First-principles data

* OH-terminated amorphous SiO2 (4.1 OH nm⁻²), reaction O-H* + Ru(tmm)(CO)3 → O-Ru(CO)3(tmm·H)* (Ru(tmm)(CO)3 = tricarbonyl(trimethylenemethane)ruthenium) at a full inhibitor layer of (tert-butyl)(dimethylamino)dimethylsilane (bound by SiMe2(tBu)(NMe2) + H* → SiC6H15* + C2H7N; 2.1 per nm²), less one molecule per cell,, 1.45 nm² slab cell, gas phase at 10 Pa: transition-state theory on HSE06-D3(BJ)//r²SCAN+rVV10 (remark: not checked against measurements; from a constrained structure, not a true saddle; one patch of a glass that a learned potential made; the product can fall back, so it assumes a further step that takes 1 s; the slab has a lower form; with estimated vibrations) log10 of the net turnover frequency in s⁻¹ at 150 °C, neglecting competing reactions -11.1, log10 of the net turnover frequency in s⁻¹ at 250 °C, neglecting competing reactions -11.7, log10 of the net turnover frequency in s⁻¹ at 350 °C, neglecting competing reactions -12.1
* N-bound WF5 fragment from the reaction of WF6 with surface N-H (byproduct HF) on amorphous Si3N4 having 4.3 NH2 and 4.3 NH per nm², reaction WF5* + H2 → WHF4* + HF, 1.16 nm² slab cell, gas phase at 10 Pa: transition-state theory on optB88-vdW//r²SCAN+rVV10 (remark: not checked against measurements; its edge-sharing tetrahedra may be unusually reactive; one patch of a glass that a learned potential made; the adsorbed product is no minimum; the precursor's own reaction is doubtful; the products lie above the transition state; the slab has a lower form) log10 of the net turnover frequency in s⁻¹ at 150 °C, neglecting competing reactions -14.2, log10 of the net turnover frequency in s⁻¹ at 250 °C, neglecting competing reactions -10.4, log10 of the net turnover frequency in s⁻¹ at 350 °C, neglecting competing reactions -7.9, log10 of the net turnover frequency in s⁻¹ at 450 °C, neglecting competing reactions -6.1
* bare W(110), reaction Hf(NMe2)4 → C8H23HfN4* + H* (by C-H scission; Hf(NMe2)4 = tetrakis(dimethylamido)hafnium) at a full inhibitor layer of trimethoxy(propyl)silane (bound by Si(nPr)(OMe)3 → SiC5H13O2* + CH2O* + ½ H2; 2.0 per nm²), 1.48 nm² cell, gas at 10 Pa: transition-state theory on r²SCAN+rVV10 (remark: not checked against measurements; an unconfirmed saddle; assumes that the H is carried off; the inhibitors move aside, over an unknown barrier; with estimated vibrations) log10 of the net turnover frequency in s⁻¹ at 150 °C, neglecting competing reactions -11.5, log10 of the net turnover frequency in s⁻¹ at 250 °C, neglecting competing reactions -10.6, log10 of the net turnover frequency in s⁻¹ at 350 °C, neglecting competing reactions -10.0
* clean (0001) surface of ruthenium, reaction RuO4 → RuO3* + O* at a full inhibitor layer of trimethylamine (bound by NMe3 → C3H8N* + ½ H2; 3.2 per nm²), 1.57 nm² slab cell, gas phase at 10 Pa: transition-state theory on rev-vdW-DF2//r²SCAN+rVV10 (remark: not checked against measurements; from a constrained structure, not a true saddle; with estimated vibrations) log10 of the net turnover frequency in s⁻¹ at 150 °C, neglecting competing reactions 4.3, log10 of the net turnover frequency in s⁻¹ at 250 °C, neglecting competing reactions 4.1, log10 of the net turnover frequency in s⁻¹ at 350 °C, neglecting competing reactions 3.7